NaTbGeO4 [Pnma] by r2SCAN shifted to the HSE06 gap => refractive index at long wavelengths 1.72, electronic permittivity 2.97, refractive index at 589 nm 1.75, birefringence at long wavelengths 0.028, birefringence at 589 nm 0.029, Abbe number 50
rhombohedral ScLa₃K₄S₈ [#166] by r2SCAN+rVV10 shifted to the HSE06 gap => refractive index at long wavelengths 2.18, electronic permittivity 4.73, refractive index at 589 nm 2.29, birefringence at long wavelengths 0.127, birefringence at 589 nm 0.163, Abbe number 13
triclinic KAsIF₃ [#2] by r2SCAN shifted to the HSE06 gap => refractive index at long wavelengths 1.79, electronic permittivity 3.21, refractive index at 589 nm 1.85, birefringence at long wavelengths 0.201, birefringence at 589 nm 0.242, Abbe number 19
orthorhombic Cd₂Ag₂KF₇ [#44] by r2SCAN shifted to the HSE06 gap => refractive index at long wavelengths 1.57, electronic permittivity 2.46, refractive index at 589 nm 1.59, birefringence at long wavelengths 0.034, birefringence at 589 nm 0.043, Abbe number 34
rhombohedral SnLi₄Sb₂ [#166] by r2SCAN shifted to the HSE06 gap => refractive index at long wavelengths 4.50, electronic permittivity 20.2, refractive index at 589 nm 5.08, birefringence at long wavelengths 0.463, birefringence at 589 nm 0.306, onset of direct absorption at 1 per μm 1.15 eV
tetragonal ULi₄O₅ [#87] by r2SCAN shifted to the HSE06 gap + SOC => refractive index at long wavelengths 1.95, electronic permittivity 3.80, refractive index at 589 nm 1.99, birefringence at long wavelengths 0.086, birefringence at 589 nm 0.087, Abbe number 30
RbLiOsCl6 [P312] by r2SCAN+rVV10 shifted to the HSE06 gap => refractive index at long wavelengths 1.87, electronic permittivity 3.51, refractive index at 589 nm 1.74, birefringence at long wavelengths 0.082, birefringence at 589 nm 0.188, onset of direct absorption at 1 per μm 1.57 eV
tetragonal InLi₂Br₃ [#115] by r2SCAN+rVV10 shifted to the HSE06 gap => refractive index at long wavelengths 2.00, electronic permittivity 3.98, refractive index at 589 nm 2.08, birefringence at long wavelengths 0.026, birefringence at 589 nm 0.036, Abbe number 16
monoclinic SrAg₂K₂Cl₆ [#12] by r2SCAN+rVV10 shifted to the HSE06 gap => refractive index at long wavelengths 1.68, electronic permittivity 2.82, refractive index at 589 nm 1.70, birefringence at long wavelengths 0.058, birefringence at 589 nm 0.062, Abbe number 38
orthorhombic PtBiAgS₃ [#19] by r2SCAN shifted to the HSE06 gap + SOC => refractive index at long wavelengths 3.48, electronic permittivity 12.1, refractive index at 589 nm 4.14, birefringence at long wavelengths 0.351, birefringence at 589 nm 0.368, onset of direct absorption at 1 per μm 1.34 eV
monoclinic BiAgBaSe₃ [#11] by r2SCAN+rVV10 shifted to the HSE06 gap => refractive index at long wavelengths 2.97, electronic permittivity 8.80, refractive index at 589 nm 3.42, birefringence at long wavelengths 0.138, birefringence at 589 nm 0.198, onset of direct absorption at 1 per μm 2.22 eV
C7H11NO5 [P-1] by r2SCAN+rVV10 shifted to the HSE06 gap => refractive index at long wavelengths 1.70, electronic permittivity 2.89, refractive index at 589 nm 1.74, birefringence at long wavelengths 0.283, birefringence at 589 nm 0.317, Abbe number 21
Rb2NaDyF6 [Fm-3m] by r2SCAN shifted to the HSE06 gap (remark: 4f levels left out) => refractive index at long wavelengths 1.44, electronic permittivity 2.07, refractive index at 589 nm 1.44, Abbe number 99, onset of direct absorption at 1 per μm 8.90 eV, calculated onset above band gap 0.09 eV
monoclinic InCuBa₄S₆ [#14] by r2SCAN+rVV10 shifted to the HSE06 gap => refractive index at long wavelengths 2.26, electronic permittivity 5.10, refractive index at 589 nm 2.38, birefringence at long wavelengths 0.038, birefringence at 589 nm 0.047, onset of direct absorption at 1 per μm 2.83 eV
orthorhombic PuInO₄ [#65] by r2SCAN shifted to the HSE06 gap => refractive index at long wavelengths 2.21, electronic permittivity 4.90, refractive index at 589 nm 2.34, birefringence at long wavelengths 0.344, birefringence at 589 nm 0.468, onset of direct absorption at 1 per μm 2.56 eV
orthorhombic BeFr₂Te₂ [#72] by r2SCAN+rVV10 shifted to the HSE06 gap => refractive index at long wavelengths 2.22, electronic permittivity 4.93, refractive index at 589 nm 2.37, birefringence at long wavelengths 0.087, birefringence at 589 nm 0.101, Abbe number 9.8
orthorhombic C₂₄H₈ [#36] by r2SCAN+rVV10 shifted to the HSE06 gap => refractive index at long wavelengths 2.54, electronic permittivity 6.44, refractive index at 589 nm 3.43, birefringence at long wavelengths 0.845, birefringence at 589 nm 1.562, onset of direct absorption at 1 per μm 1.74 eV
monoclinic YErTl₂S₄ [#10] by r2SCAN+rVV10 shifted to the HSE06 gap => refractive index at long wavelengths 2.57, electronic permittivity 6.61, refractive index at 589 nm 2.74, birefringence at long wavelengths 0.089, birefringence at 589 nm 0.110, onset of direct absorption at 1 per μm 3.34 eV
tetragonal PdBF₅ [#85] by r2SCAN shifted to the HSE06 gap => refractive index at long wavelengths 1.60, electronic permittivity 2.55, refractive index at 589 nm 1.65, birefringence at long wavelengths 0.320, birefringence at 589 nm 0.412, Abbe number 14
Na4VO4 [P-1] by r2SCAN+U shifted to the HSE06 gap => refractive index at long wavelengths 1.71, electronic permittivity 2.91, refractive index at 589 nm 1.76, birefringence at long wavelengths 0.033, birefringence at 589 nm 0.036, onset of direct absorption at 1 per μm 2.43 eV
monoclinic MoCa₃O₆ [#14] by r2SCAN shifted to the HSE06 gap => refractive index at long wavelengths 2.13, electronic permittivity 4.53, refractive index at 589 nm 2.21, birefringence at long wavelengths 0.036, birefringence at 589 nm 0.044, Abbe number 17
scheelite-type TcNaO₄ [#88] by r2SCAN shifted to the HSE06 gap => refractive index at long wavelengths 2.05, electronic permittivity 4.22, refractive index at 589 nm 2.13, birefringence at long wavelengths 0.016, birefringence at 589 nm 0.013, Abbe number 19
monoclinic C₁₂H₆N₄ [#15] by r2SCAN+rVV10 shifted to the HSE06 gap => refractive index at long wavelengths 1.76, electronic permittivity 3.09, refractive index at 589 nm 1.79, birefringence at long wavelengths 0.301, birefringence at 589 nm 0.327, Abbe number 31
monoclinic C₄H₁₄ClErO₉ [#15] by r2SCAN+rVV10 shifted to the HSE06 gap => refractive index at long wavelengths 1.58, electronic permittivity 2.48, refractive index at 589 nm 1.59, birefringence at long wavelengths 0.094, birefringence at 589 nm 0.099, Abbe number 63